Simulation summary

r2SCAN run on Mg3TeSe2 (Immm) finished: onset of the high-absorption region (α ≥ 10/μm) = 3.699 eV, power reflection coefficient at 589 nm = 21.71 %, RI at 589 nm = 2.745, k at 589 nm = 0.009, RI at 193 nm = 2.447, k at 193 nm = 2.119
TASK run on LaOSe (Cmce) finished: onset of the high-absorption region (α ≥ 10/μm) = 2.980 eV, power reflection coefficient at 589 nm = 20.60 %, RI at 589 nm = 2.662, k at 589 nm = 0.024, RI at 193 nm = 2.454, k at 193 nm = 0.846